First-principles data

Within binary-encounter-Bethe (BEB) theory on G0W0 levels//ωB97X-D3(BJ), gaseous BEt2Cl (name: chlorodiethylborane) (remark: not checked against measurements) is found to have a total ionization cross section at an incident electron energy of 100 eV of 16.8 Å², a total ionization cross section at an incident electron energy of 200 eV of 13.1 Å², a total ionization cross section at an incident electron energy of 500 eV of 7.55 Å² and a total ionization cross section at an incident electron energy of 1000 eV of 4.55 Å².
gaseous SiF2Cl (name: chlorodifluorosilyl radical) was studied in binary-encounter-Bethe (BEB) theory on G0W0 levels//ωB97X-D3(BJ) (remark: not checked against measurements), where its total ionization cross section at an incident electron energy of 100 eV equals 7.82 Å², its total ionization cross section at an incident electron energy of 200 eV equals 6.58 Å², its total ionization cross section at an incident electron energy of 500 eV equals 4.06 Å² and its total ionization cross section at an incident electron energy of 1000 eV equals 2.51 Å².
Within binary-encounter-Bethe (BEB) theory on G0W0 levels//ωB97X-D3(BJ), gaseous GeFBr3 (name: tribromofluorogermane) (remark: not checked against measurements) is found to have a total ionization cross section at an incident electron energy of 100 eV of 15.0 Å², a total ionization cross section at an incident electron energy of 200 eV of 11.5 Å², a total ionization cross section at an incident electron energy of 500 eV of 6.64 Å² and a total ionization cross section at an incident electron energy of 1000 eV of 3.99 Å².
Within binary-encounter-Bethe (BEB) theory on G0W0 levels//ωB97X-D3(BJ), gaseous SnF4(py) (name: tetrafluoro(pyridine)tin) (remark: not checked against measurements) is found to have a total ionization cross section at an incident electron energy of 100 eV of 19.6 Å², a total ionization cross section at an incident electron energy of 200 eV of 16.7 Å², a total ionization cross section at an incident electron energy of 500 eV of 10.4 Å² and a total ionization cross section at an incident electron energy of 1000 eV of 6.48 Å².
gaseous SiH3(OAc) (name: (acetato)silane) was studied in binary-encounter-Bethe (BEB) theory on G0W0 levels//ωB97X-D3(BJ) (remark: not checked against measurements), where its total ionization cross section at an incident electron energy of 100 eV equals 11.5 Å², its total ionization cross section at an incident electron energy of 200 eV equals 9.39 Å², its total ionization cross section at an incident electron energy of 500 eV equals 5.62 Å² and its total ionization cross section at an incident electron energy of 1000 eV equals 3.44 Å².